We ran r2SCAN+rVV10//rev-vdW-DF2 on ethylcyclopentadienyl on the Ir(111) surface (A = 1.03 nm²) (remark: not checked against measurements) and found that its mean formation energy per adsorbate (1.0 per nm², against CH4(g) and H2(g)) is 5.16 eV, its mean formation energy per adsorbate (1.9 per nm², against CH4(g) and H2(g)) is 5.38 eV and its mean formation energy per adsorbate (2.9 per nm², against CH4(g) and H2(g)) is 5.69 eV. When HfSb in Cmcm (r2SCAN structure, axes a < b < c) is calculated with HSE06 + Boltzmann transport with a constant relaxation time (remark: the same calculation in r2SCAN missed its lab check on Hall coefficients for a constant mean free path; the mean Hall coefficient's sign depends on the scattering that is assumed), the ordinary weak-field Hall coefficient at 295 K (negative if electron-like) (field along a) is -1.60 ×10⁻¹⁰ m³/C, the ordinary weak-field Hall coefficient at 295 K (negative if electron-like) (field along b) is 6.75 ×10⁻¹⁰ m³/C, the ordinary weak-field Hall coefficient at 295 K (negative if electron-like) (field along c) is -3.21 ×10⁻¹⁰ m³/C and the ordinary weak-field Hall coefficient at 295 K (negative if electron-like) (averaged over directions) is 0.647 ×10⁻¹⁰ m³/C. When a Sc-for-In substitution in bixbyite In2O3 in Ia-3 (charge 0, on the In site with 6 O at 2.13 to 2.23 Å, atom: O with 3 In at 2.13 to 2.20 Å and 1 Sc at 2.20 Å, 2.2 Å from the defect) is calculated with r2SCAN ΔSCF (remark: such values missed their lab check), the core-level O 1s binding-energy shift (relative to the perfect crystal) is -0.11 eV, the initial-state part of the O 1s shift (relative to the perfect crystal) is -0.20 eV and the final-state (screening) part of the O 1s shift (relative to the perfect crystal) is 0.09 eV. We ran CCSD(T)//PBE0-D3(BJ) on the gas-phase reaction InMe2(nBu) → InHMe2 + C4H8 (C4H8: 1-butene) (remark: not checked against measurements) and found that its activation enthalpy at 298 K (one step) is 141.7 kJ/mol.